Simulation summary

We ran HSE06 on the (001) surface of RbCuCl3 in C2/c (ending in Cl over Rb, from the bulk band edges) and found that its electron affinity is 4.28 eV.